We ran DD-RSH-CAM on Se on O's site in alpha-MoO3 (Pnma) (on the 4c site with 1 Mo neighbours at a mean 1.67 Å) (remark: this charge state isn't settled) and found that its shortest Se–Mo separation, defect charge 0 is 2.16 Å, its distance of the Se atom from the lattice site, charge 0 is 0.28 Å, its shortest Se–Mo separation, defect charge -1 is 2.16 Å and its distance of the Se atom from the lattice site, charge -1 is 0.28 Å.